Simulation summary

r2SCAN predicts that the (001) surface plane of WMo₂Si₆ [Fmmm] (6.8 Å film) has a work function Φ of 4.20 eV.
BEEF-vdW predicts that a thin film exposing the (11-20) face of PtFeO₂ (about 8 Å thick (on the ordered crystal's own axes), with Co for the outermost Fe) has a work function Φ of 4.97 eV.
r2SCAN+rVV10 gives the (100) surface plane of LaCoGeN [P4/nmm] (5.7 Å film) a work function Φ of 2.83 eV.
r2SCAN predicts that the (11-20) surface plane of ScAgSn [P-6m2] (7.0 Å film) has a work function Φ of 4.24 eV.
HSE06 predicts that a (100) film of FeSb2O6 (about 9 Å thick) (remark: doubtful) has a work function Φ of 6.13 eV.
PBEsol predicts that the (110) surface of RuIr [I41/amd] (9.4 Å film) has a work function Φ of 4.90 eV.
r2SCAN gives a thin film exposing the (100) face of CaZnGa₃ (about 8 Å thick, with Sr for the outermost Ca) a work function Φ of 3.75 eV.
HSE06 gives a thin film exposing the (100) face of YMnFeGe₂ (about 8 Å thick, with Re for the outermost Mn) (remark: doubtful) a work function Φ of 4.11 eV.
HSE06 predicts that a thin film exposing the (100) face of CaPdAuGa₂ (about 8 Å thick (on the ordered crystal's own axes), with Cu for the outermost Au) has a work function Φ of 3.61 eV.
HSE06 predicts that a thin film exposing the (101) face of TaRu₅Si₄ (about 9 Å thick (on the ordered crystal's own axes), with Co for the outermost Ru) (remark: doubtful) has a work function Φ of 4.79 eV.
PBEsol predicts that the (100) surface plane of YCuAs₂ [I4/mmm] (9.6 Å film) has a work function Φ of 4.32 eV.
HSE06 predicts that the (100) surface of TiAl6 [C2/m] (9.5 Å film) has a work function Φ of 3.94 eV.
vdW-DF3-opt2 gives the (100) surface plane of In₄GeS₃ [Pmmn] (13.9 Å film) a work function Φ of 4.16 eV.
r2SCAN gives the (110) surface plane of V₄MnAl [P4/mmm] (4.2 Å film) a work function Φ of 4.58 eV.
PBEsol gives the (001) surface plane of YIr₄Ga₆ [I-42m] (4.6 Å film) a work function Φ of 4.82 eV.
r2SCAN+SOC gives the (10-10) surface plane of SrLa₂Cu₆ [P6/mmm] (6.4 Å film) a work function Φ of 3.27 eV.